{"compound": "brannerite-type zinc metavanadate", "method": "r²SCAN", "remark": "with a line 98% as strong at 304 cm⁻¹", "strongest Raman line between 120 and 400 cm⁻¹ [cm⁻¹]": 173}
{"compound": "Li2MoO3(TeO3)", "space_group": "P-3", "method": "r2SCAN+rVV10", "remark": "with a line 90% as strong at 387 cm⁻¹", "strongest Raman line between 120 and 400 cm⁻¹ [cm⁻¹]": 237}
{"compound": "AlCl4Hg", "space_group": "P-1", "method": "r2SCAN+rVV10", "remark": "with a line 89% as strong at 155 cm⁻¹", "strongest Raman line between 120 and 400 cm⁻¹ [cm⁻¹]": 249}
{"compound": "C3Li2N6Th", "space_group": "R-3c", "method": "r²SCAN", "remark": "with a line 80% as strong at 262 cm⁻¹", "strongest Raman line between 120 and 400 cm⁻¹ [cm⁻¹]": 130}
{"compound": "Cs2LiLuBr6", "space_group": "P-3m1", "system": "window: 120 400", "method": "GGA-PBEsol", "strongest Raman line between 120 and 400 cm⁻¹ [cm⁻¹]": 170, "scattering efficiency of the strongest Raman line between 120 and 400 cm⁻¹ [10⁻⁹ per cm and steradian]": 115.1, "scattering efficiency of all the Raman lines between 120 and 400 cm⁻¹, longitudinal ones aside [10⁻⁹ per cm and steradian]": 130.5, "share of the strongest Raman line between 120 and 400 cm⁻¹ in the spectrum's area [%]": 29, "highest vibration at Γ, without the longitudinal shift [cm⁻¹]": 325}
{"compound": "Ti(SeO3)2", "space_group": "P21/c", "method": "r²SCAN", "remark": "with a line 100% as strong at 217 cm⁻¹", "strongest Raman line between 120 and 400 cm⁻¹ [cm⁻¹]": 334}
{"compound": "BaCl6Zr", "space_group": "R-3", "system": "window: 120 400", "method": "GGA-PBEsol", "strongest Raman line between 120 and 400 cm⁻¹ [cm⁻¹]": 157, "scattering efficiency of the strongest Raman line between 120 and 400 cm⁻¹ [10⁻⁹ per cm and steradian]": 276.9, "scattering efficiency of all the Raman lines between 120 and 400 cm⁻¹, longitudinal ones aside [10⁻⁹ per cm and steradian]": 583.7, "share of the strongest Raman line between 120 and 400 cm⁻¹ in the area of all above 50 cm⁻¹, longitudinal ones aside [%]": 43, "highest vibration at Γ, without the longitudinal shift [cm⁻¹]": 323}
{"compound": "CsMo2O8Y", "space_group": "P-3m1", "method": "r²SCAN", "remark": "with a line 89% as strong at 348 cm⁻¹", "strongest Raman line between 120 and 400 cm⁻¹ [cm⁻¹]": 315}